{"formula": "C3H5AuFAs", "sg": "P21/m", "xc": "rVV10", "formation energy [eV/atom]": -0.01}
{"formula": "Ag1 Mg1 O2 P1 S2", "sg": "C2", "xc": "r2SCAN", "volume [Å³/atom]": 18.6}
{"formula": "high-pressure clinoenstatite (magnesium metasilicate)", "case": "(100)-plane biaxial strain: +2%", "xc": "r2SCAN", "remark": "doubtful", "onset of strong absorption (10 per μm) [eV]": 7.155}
{"formula": "As1 B1 Ga2 P2", "sg": "I-4m2", "case": "in the Al2BP2As lattice", "xc": "HSE06", "computed smallest direct gap [eV]": 1.257}
{"formula": "elemental selenium", "sg": "Cmme", "xc": "r²SCAN+D3(BJ)", "lattice constant a [Å]": 4.188, "lattice constant b [Å]": 10.30, "lattice constant c [Å]": 5.505, "density [g/cm³]": 4.420, "mean distance to the nearest neighbour [Å]": 2.158, "shortest distance from Se to its first shell of neighbours [Å]": 2.158, "observed": "Se (hexagonal, P3121): density = 4.8 g/cm³ (300 K)"}
{"formula": "Pd1 Se1 Tl1", "sg": "C2/m", "xc": "HSE06", "density of states within about 0.2 eV of the Fermi level [states/eV per atom]": 0.051}
{"formula": "Au1 F6 I1", "sg": "Fm-3m", "xc": "HSE06", "mean electron effective mass [m_e]": 0.56}
{"formula": "B4 Mn2 Ti1", "sg": "Immm", "xc": "LDA", "net magnetic moment [μB/atom]": 0.52}